{"formula": "single F adatom on a WS2 monolayer", "xc": "r²SCAN+rVV10", "d(ad–S), shortest, most stable site [angstrom]": 1.87, "h_ad at the global-minimum site (zero at the clean surface's outermost atom) [angstrom]": 1.70, "Bader charge at the preferred adsorption site [e]": -0.53, "magnitude of the adatom's Hirshfeld magnetic moment (spin only) at the lowest-energy site [μB]": 0.31}